PBE0-D3(BJ)//ωB97X-D3(BJ) run on reactant complex of the gas-phase addition MoO2(acac)2 + HCl → MoO(acac)2(OH)Cl, singlet; acac: acetylacetonate (remark: not checked against measurements) finished: enthalpy at 298 K relative to the separated reactants = -34.2 kJ/mol
scalar-relativistic r2SCAN run on Ge + Se system (two neutral atoms in free space), lowest state identified, spin-unrestricted SCF finished: expectation value of S² (0.6 Å apart) = 2.04, expectation value of S² (0.7 Å apart) = 0.00, expectation value of S² (0.8 Å apart) = 0.00, expectation value of S² (0.9 Å apart) = 0.00, expectation value of S² (1 Å apart) = 0.00, expectation value of S² (1.1 Å apart) = 0.00
B2GP-PLYP-D3(BJ)//ωB97X-D3(BJ) run on gas-phase dissociative electron attachment e⁻ + SiMeI3 → SiI3⁻ + CH3 (remark: not checked against measurements) finished: thermochemical threshold energy at 0 K = 0.37 eV
PBEsol + transition-state theory with r2SCAN vibrations run on RuSi (space group Pm-3m), Ru vacancy (remark: the same calculation in r2SCAN missed its lab check on diffusion in compounds) finished: log10 of the defect's own diffusion coefficient in cm²/s at 300 °C = -33.8
hybrid DFT (HSE06) run on SiO2 layer on the (110) surface of silicon, Si atom (bonded to 3 O at 1.62 to 1.64 Å and 1 Si at 2.43 Å; 1.8 Å from the defect's centre; 0.6 Å into the Si from the interface) at a Si vacancy (charge +1; spin moment 1 μB; 1.0 Å into the Si from the interface) in a stack (remark: one small model of the interface; atoms move off their sites) finished: intrinsic-atomic-orbital (IAO) charge of Si (ground state) = 1.46 e
DFT (PBEsol) run on OH/H-terminated Ge(100)-(2×1) (one of each per dimer, all OH on the same side of the dimer row), band of the rock of CH3 bonded to Si (the highest in wavenumber of 3 such; 3 modes per cell) at the reacting site after the step O-H* + SiMe3(NMe2) → O-SiMe3* + HNMe2, 1.3 nm² per periodic cell (remark: not checked against measurements; the product may have lower forms) finished: infrared intensity (per cell, field normal to the surface) = 18 km/mol
HSE06 (partly with r2SCAN force constants) + T-matrix and Boltzmann transport run on rhombohedral ZnInGaO4 (space group R3m, rhombohedral), oxygen vacancies, ordered configuration, O site (1 Ga, 3 In neighbors), charge state q = 0, isotropic average (remark: the same calculation in r2SCAN missed its lab check; the real, disordered material conducts heat much less well; a lower structure may have been missed; this charge state may not be the stable one) finished: threshold defect concentration (lowering the lattice thermal conductivity at 300 K by 10%) = 1.9e+19 cm⁻³, threshold defect concentration (lowering the lattice thermal conductivity at 300 K by 50%) = 4.5e+20 cm⁻³
ωB97M-V//ωB97X-D3(BJ) run on the gas-phase silylation Mo(CH2CHCH2)Cp(CO)2 + SiH4 → Mo(CH2CHCH2)(SiH3)(CO)2 + CpH finished: Eckart tunneling factor at the highest transition state (100 °C) = 0.65, Eckart tunneling factor at the highest transition state (200 °C) = 0.68, Eckart tunneling factor at the highest transition state (300 °C) = 0.70, Eckart tunneling factor at the highest transition state (400 °C) = 0.72
PBE0-D3(BJ)//ωB97X-D3(BJ) run on the gas-phase ion-pair formation e⁻ + SbOBr2 → SbOBr⁺ + Br⁻ + e⁻ (remark: not checked against measurements) finished: thermochemical threshold energy at 0 K = 7.78 eV
transition-state theory on r2SCAN+rVV10 run on clean Ru(0001) surface, C6H6 adsorbed, 1.01 nm² slab cell, gas phase at 10 Pa finished: log10 of the equilibrium fractional coverage by the intact molecule, ignoring reactions (250 °C) = 0.0
harmonic transition-state theory on RPBE//rev-vdW-DF2 run on splitting of chemisorbed AlCl3 into adsorbed AlCl2 and a chlorine adatom on Al-terminated Al3Ta(110) finished: log10 of the forward rate constant in s⁻¹ (200 °C) = 8.5, log10 of the forward rate constant in s⁻¹ (300 °C) = 9.3, log10 of the forward rate constant in s⁻¹ (400 °C) = 9.9, log10 of the backward rate constant in s⁻¹ (300 °C, per site at unit coverages) = 12.0, log10 of the reaction probability per collision from the gas (300 °C) = 0.0
r2SCAN on HSE06 geometries run on polar orthorhombic HfO2 (space group Pca21, orthorhombic), aluminum atom occupying a hafnium lattice site (AlHf), charge 0, spin 1/2, about C1 symmetry, nucleus: O with 3 Hf at 2.01 to 2.22 Å, 2.67 Å from the atom with the most spin (remark: a lower, rearranged state exists; the electron may be partly the host's own) finished: quadrupole coupling eQVzz/h of ¹⁷O = 1.76 MHz, net spin on the atom (in its Voronoi cell) = 0.068 electrons
detailed balance with unit sticking on optB88-vdW//rev-vdW-DF2 run on CH3Cl adsorbed on Ni(111) (remark: the same calculation in rev-vdW-DF2 missed its lab check on binding energies) finished: log10 of the desorption rate constant in s⁻¹ (200 °C) = 9.9, log10 of the desorption rate constant in s⁻¹ (300 °C) = 10.7, log10 of the desorption rate constant in s⁻¹ (400 °C) = 11.2
LDA on r2SCAN+rVV10 geometries run on capacitor at V = 0 (film: wurtzite GaN (0001), both electrodes: TaC (111) with Ta termination), thickness 8 cation planes, NaCl-type TaC strained to the film, monodomain (remark: the same calculation in r2SCAN+rVV10 missed its lab check; an interface reacted; a band edge is near the Fermi level in r2SCAN+rVV10, so carriers may spill into the film; includes any change in the interface's bonding) finished: change in the electron barrier on polarization switching (pointing away from the electrode minus toward it) = 0.40 eV
r2SCAN ΔSCF on r2SCAN+rVV10 geometries run on Si(100)-(2×1), with one OH and one H on each dimer, and every OH on the same side of the row, C atom (in a molecule with no bond to the surface; bonded to 3 H and C) of intact adsorbed acetic acid, coverage 0.85 per nm² (remark: at best metastable, as a reacted form is lower) finished: core-level C 1s binding energy (from the vacuum level of the adsorbate-free surface, calibrated to one measured line) = 290.20 eV
RPBE-D3//r2SCAN+rVV10 run on SiMe3(NMe2) adsorbed on fluorinated rutile TiO2(110), with 5.2 terminal F and 5.2 bridging F per nm², coverage 0.87 per nm², intact (remark: not checked against measurements; the gap nearly closes, so it's sensitive to the cell and method; depends on the slab's thickness; the surface is metastable, as it has a lower form) finished: adsorption energy (negative if bound) = -0.97 eV
scalar-relativistic ωB97M-V run on P + Sn system (two neutral atoms in free space), lowest electronic state obtained, classical binary collision, repulsive part of the potential only, energy in the centre-of-mass frame (remark: not checked against measurements) finished: momentum-transfer cross section (at 100 eV) = 4.01 Å², momentum-transfer cross section (at 300 eV) = 2.42 Å², momentum-transfer cross section (at 1000 eV) = 1.27 Å², momentum-transfer cross section (at 3000 eV) = 0.608 Å²
DFT (r2SCAN) run on wurtzite-structure GaN containing 12.5 at.% calcium and 12.5 at.% silicon relative to total cations, zero pressure, one Ga36Ca6Si6N48 SQS, single-domain state (remark: not checked against measurements) finished: piezoelectric constant e33 = 0.79 C/m², piezoelectric constant e31 = -0.33 C/m², piezoelectric constant e15 = -0.30 C/m², piezoelectric constant e31,f of a clamped film = -0.58 C/m²
rev-vdW-DF2 run on atomic Cl adsorbed on Ir(111) precovered with 5.8 O per nm², 1.03 nm² cell (remark: this method missed its lab check on clean surfaces) finished: adsorption energy (negative if bound) = -2.95 eV, change in adsorption energy from the clean surface (positive if weaker) = 0.27 eV
DFT-LDA run on tetragonal (P42/nmc) HfO2:La with La at a cation-site fraction of 6.25% and compensating V_O at an O-site fraction of 1.56%, in-plane cell vectors of the polar phase's (111) plane scaled by -2% biaxial strain, own orientation of lowest energy, one special quasi-random Hf30La2O63 cell (remark: not checked against measurements; the tetragonal cell is distorted, and is tetragonal only on average) finished: theoretical band gap (counting any defect levels) = 4.06 eV
ωB97M-V//ωB97X-D3(BJ) run on gas-phase dissociation GaH(NMe2)⁺ → Ga(NMe2) + H⁺ (remark: not checked against measurements) finished: dissociation energy at 0 K = 8.19 eV
PBEsol + Boltzmann transport run on W5Si3 (space group I4/mcm) (remark: the same calculation in r2SCAN missed its lab check; the mean free path is too short for Boltzmann transport to be reliable) finished: phonon-limited resistivity at 673 K (along a) = 111 μΩ cm, phonon-limited resistivity at 673 K (along c) = 135 μΩ cm, phonon-limited resistivity at 673 K (averaged over directions) = 118 μΩ cm
rev-vdW-DF2 run on SiI4 adsorbed on Co/Si-terminated CoSi(100) (remark: this method missed its lab check on binding energies; an adsorbate has partly split) finished: harmonic free energy of adsorption at 10 Pa (200 °C) = -2.17 eV, harmonic free energy of adsorption at 10 Pa (300 °C) = -1.91 eV, harmonic free energy of adsorption at 10 Pa (400 °C) = -1.66 eV
a mean-field microkinetic model on RPBE//rev-vdW-DF2 (worse than guessing on published processes) run on thermal ALD of Mo on Mo(110) from MoO2(acac)2, then Al(CH3)3, doses: 10 Pa for 2 s then 100 Pa for 10 s, with 5 s purges, acac: acetylacetonate (remark: this model missed its lab check; the model has no sink for the precursor's carbon, so any that stays limits growth; saturation is unsure, as dense layers rebuild the surface; no growth of Mo, with solid C favoured; that may be false, as this functional puts deposition too far uphill) finished: net Mo growth per cycle (100 °C) = 0.00 atoms/nm², net Mo growth per cycle (200 °C) = 0.00 atoms/nm², net Mo growth per cycle (400 °C) = 0.00 atoms/nm²